Crystal & Space group & Case & Method & Remark & Result \\
\hline
bixbyite In2O3 & Ia-3 & Bi on In's site, on the In site with 6 O neighbours at a mean 2.19 Å, net spin 1 μB at charge +1 and 0 μB at charge 0 & HISS & this method missed its lab check & (+1/0) defect level above the top of the valence band 2.15 eV; (+1/0) defect level below the bottom of the conduction band 1.40 eV \\
zinc blende indium monophosphide & - & Pd atom occupying an In lattice site & HSE & less sure for a partly filled d or f shell & (+1/0) defect level above the top of the valence band 0.23 eV; (+1/0) defect level below the bottom of the conduction band 1.19 eV; (0/-1) defect level above the top of the valence band 0.56 eV; (0/-1) defect level below the bottom of the conduction band 0.86 eV \\
In$_3$AlAs$_4$ & P-43m & interstitial C atom, an ordered alloy & DD-RSH-CAM & a lower state may be missing; spin-orbit coupling matters here, and is left out; this method missed its lab check & (+1/0) defect level above the top of the valence band 0.82 eV; (+1/0) defect level below the bottom of the conduction band 0.34 eV \\
monoclinic HfO2 & P21/c & N on O's site, on the O site with 3 Hf neighbours at a mean 2.08 Å, net spin 1 μB at charge 0 and 0 μB at charge -1, in a metastable form at charge -1 & DD-r²SCAN & one charge is never the lowest (negative U) & (0/-1) defect level above the top of the valence band 2.70 eV; (0/-1) defect level below the bottom of the conduction band 3.88 eV \\
3C-carborundum & F-43m & Bi atom occupying a Si lattice site & DD-RSH-CAM + a hydrogenic model with r²SCAN's band mass & spin-orbit coupling matters here, and is left out; this method missed its lab check & (+1/0) defect level above the top of the valence band 2.40 eV; (+1/0) defect level below the bottom of the conduction band 0.04 eV \\
cubic yttrium sesquioxide & Ia-3 & interstitial C atom & G0W0 from r²SCAN + r²SCAN relaxation energies & a lower state may be missing; the host's gap may be too narrow; not converged with the cell's size; not checked against measurements & (+2/+1) defect level above the top of the valence band 3.36 eV; (-1/-2) defect level above the top of the valence band 4.99 eV \\
tetragonal lead(II) titanate & - & Sb atom occupying a Pb lattice site & r²SCAN with HSE06 band edges & a charge may not be stable; the host's gap is unsure; this method missed its lab check & (+3/+1) defect level above the top of the valence band 0.10 eV; (+3/+1) defect level below the bottom of the conduction band 2.95 eV \\
interstitial oxygen in amorphous indium gallium zinc oxide (In:Ga:Zn = 2:1:2) & - & at a site where it rests at charge 0 as a peroxide ion, with O bonded to Ga at 2.05 Å, In at 2.24 Å, and O bonded to Ga at 1.91 Å, In at 2.21 Å & HSE & a learned potential made the glass; not checked against measurements, and a related check on crystals missed; one site in one model & (0/-2) defect level above the top of the valence band 1.68 eV \\
excess La atom dissolved in fluorosilicate glass (SiOF) at 7% F & - & mean over cells' lowest sites & HSE06 on r²SCAN geometries & not checked against measurements; the glass is a bond-switching model & (+3/+1) defect level above the top of the valence band 3.22 eV; (+1/0) defect level above the top of the valence band 6.07 eV \\
beta-trisilicon tetranitride & P6$_3$/m & Zr atom occupying a Si lattice site, net spin 0 μB at charge 0 and 1 μB at charge -1 & HISS & this method missed its lab check & (0/-1) defect level above the top of the valence band 5.02 eV; (0/-1) defect level below the bottom of the conduction band 1.60 eV \\
wurtzite BeO & P63mc & interstitial Ni & r²SCAN with HSE06 band edges & a lower state may be missing; less sure for a partly filled d or f shell; an unsure finite-size correction; the host's gap may be too narrow & (+2/+1) defect level above the top of the valence band 3.98 eV; (+2/+1) defect level below the bottom of the conduction band 5.59 eV \\
hafnium(IV) silicate & I4$_1$/amd & Hf vacancy, net spin 0 μB at charge -2 and 1 μB at charge -3 & DD-r²SCAN & one charge is never the lowest (negative U) & (-2/-3) defect level above the top of the valence band 2.73 eV; (-2/-3) defect level below the bottom of the conduction band 5.85 eV \\
Se on Zr's site in free-standing monolayer 1T-ZrSe2 & - & - & r²SCAN+rVV10 + SOC & such values missed their lab check & (+2/0) defect level above the top of the valence band -0.73 eV; (+2/0) defect level below the bottom of the conduction band 1.42 eV; position of the +2/0 defect transition level relative to E$_{vac}$ -6.56 eV; (0/-2) defect level above the top of the valence band 0.93 eV; (0/-2) defect level below the bottom of the conduction band -0.24 eV; position of the 0/-2 defect transition level relative to E$_{vac}$ -4.90 eV \\
an extra Ga atom in organosilicate glass (SiCOH) with one methyl group to each Si & - & mean over cells' lowest sites & PBEsol on r²SCAN geometries & not checked against measurements; the glass is a bond-switching model; inside a band & (+2/+1) defect level above the top of the valence band -0.78 eV \\
rhombohedral germanium(II) telluride & - & Rh atom occupying a Ge lattice site & HSE & spin-orbit coupling matters here, and is left out; less sure for a partly filled d or f shell; this method missed its lab check & (-2/-3) defect level above the top of the valence band 0.29 eV; (-2/-3) defect level below the bottom of the conduction band 0.44 eV \\
wurtzite gallium mononitride & P6$_3$mc & interstitial Mg atom & HSE06 + a hydrogenic model with r²SCAN's band mass & a lower state may be missing; the host's gap may be too narrow; this method missed its lab check & (+2/+1) defect level above the top of the valence band 3.10 eV; (+2/+1) defect level below the bottom of the conduction band 0.11 eV; (+1/0) defect level above the top of the valence band 3.19 eV; (+1/0) defect level below the bottom of the conduction band 0.03 eV \\
Se-substitutional O in freestanding ML GaSe & - & - & dielectric-dependent range-separated hybrid r²SCAN & depends on the cell's size; such values missed their lab check & (0/-1) defect level above the top of the valence band 3.42 eV; (0/-1) defect level below the bottom of the conduction band 0.32 eV; position of the 0/-1 defect transition level relative to E$_{vac}$ -3.37 eV \\
zinc blende SiGe & F-43m & Nb atom occupying a Si lattice site, an ordered alloy, net spin 0 μB at charge +1 and 1 μB at charge 0 & HISS & one charge would lose its carrier to a band; this method missed its lab check & (+1/0) defect level above the top of the valence band -0.05 eV; (+1/0) defect level below the bottom of the conduction band 1.40 eV \\
MgO & Fm-3m & B on Mg's site next to a vacancy of O, in its lowest form at each charge & r²SCAN & not checked against measurements & (+2/+1) defect level above the top of the valence band 2.98 eV; rate of change with pressure of E$_T$ − E$_V$ for the (+2/+1) level -16 meV/GPa; pressure coefficient of E$_C$ − ε(+2/+1) 77 meV/GPa \\
rutile tin(IV) oxide & - & interstitial Li atom & HSE06 + a hydrogenic model with r²SCAN's band mass & a lower state may be missing; the host's gap may be too narrow; this method missed its lab check & (+1/0) defect level above the top of the valence band 2.84 eV; (+1/0) defect level below the bottom of the conduction band 0.03 eV \\
Bi_W defect in a free-standing 2H-WS$_2$ monolayer & - & - & HSE & such values missed their lab check & (-1/-2) defect level above the top of the valence band 2.48 eV; (-1/-2) defect level below the bottom of the conduction band -0.12 eV; position of the -1/-2 defect transition level relative to E$_{vac}$ -3.63 eV \\
diamond (carbon) & - & interstitial F atom & G0W0 from r²SCAN + r²SCAN relaxation energies & a lower state may be missing; the host's gap may be too narrow; not converged with the cell's size; not checked against measurements & (+1/0) defect level above the top of the valence band 3.85 eV \\
hafnium zirconate & P2$_1$ & interstitial N atom, an ordered alloy & HSE & a lower state may be missing; the host's gap may be too narrow; this method missed its lab check & (-1/-3) defect level above the top of the valence band 3.37 eV; (-1/-3) defect level below the bottom of the conduction band 2.38 eV \\
zirconium(IV) oxide & Pca2$_1$ & Sb atom occupying a Zr lattice site & G0W0 from r²SCAN + r²SCAN relaxation energies & the host's gap may be too narrow; not converged with the cell's size; not checked against measurements & (+1/-1) defect level above the top of the valence band 3.21 eV \\
cristobalite-like germanium(IV) selenide & I-42d & Sb atom occupying a Ge lattice site & r²SCAN+rVV10 with HSE06 band edges & a charge may not be stable; this method missed its lab check & (+1/0) defect level above the top of the valence band 1.05 eV; (+1/0) defect level below the bottom of the conduction band 1.32 eV; (0/-1) defect level above the top of the valence band 1.13 eV; (0/-1) defect level below the bottom of the conduction band 1.25 eV \\
GaAl7N8 & Cm & interstitial Co, an ordered alloy & r²SCAN with HSE06 band edges & a lower state may be missing; less sure for a partly filled d or f shell; an unsure finite-size correction; the host's gap may be too narrow & (+3/+2) defect level above the top of the valence band 0.82 eV; (+3/+2) defect level below the bottom of the conduction band 4.41 eV \\
Cr on Mo's site in free-standing monolayer 2H-MoS2 & - & - & rev-vdW-DF2 & such values missed their lab check & (0/-1) defect level above the top of the valence band 1.86 eV; (0/-1) defect level below the bottom of the conduction band -0.13 eV; position of the 0/-1 defect transition level relative to E$_{vac}$ -4.30 eV \\
In-substitutional Cu in freestanding ML InSe & - & - & r²SCAN+rVV10 + SOC & such values missed their lab check & (+2/+1) defect level above the top of the valence band -0.71 eV; (+2/+1) defect level below the bottom of the conduction band 2.76 eV; position of the +2/+1 defect transition level relative to E$_{vac}$ -6.95 eV; (+1/0) defect level above the top of the valence band 0.00 eV; (+1/0) defect level below the bottom of the conduction band 2.05 eV; position of the +1/0 defect transition level relative to E$_{vac}$ -6.24 eV \\
YAG (yttrium aluminium garnet) & Ia-3d & P atom occupying an O lattice site & G0W0 from r²SCAN + r²SCAN relaxation energies & an unsure finite-size correction; the host's gap may be too narrow; not converged with the cell's size; not checked against measurements & (+5/+3) defect level above the top of the valence band 2.93 eV; (+3/+1) defect level above the top of the valence band 3.51 eV \\
zinc blende gallium(III) antimonide & - & interstitial C atom & HSE & an unsure finite-size correction; a lower state may be missing; spin-orbit coupling matters here, and is left out; not converged with the cell's size; this method missed its lab check & (0/-1) defect level above the top of the valence band 0.76 eV; (0/-1) defect level below the bottom of the conduction band 0.12 eV \\
zinc blende aluminium antimonide & - & interstitial O atom & HSE & a lower state may be missing; spin-orbit coupling matters here, and is left out; this method missed its lab check & (0/-2) defect level above the top of the valence band 0.66 eV; (0/-2) defect level below the bottom of the conduction band 1.10 eV \\
freestanding 2H-WSe$_2$ (monolayer, 4% biaxial tensile strain) with one W interstitial inside the sheet & - & - & rev-vdW-DF2 & such values missed their lab check & (+1/0) defect level above the top of the valence band 0.19 eV; (+1/0) defect level below the bottom of the conduction band 0.90 eV; position of the +1/0 defect transition level relative to E$_{vac}$ -5.23 eV \\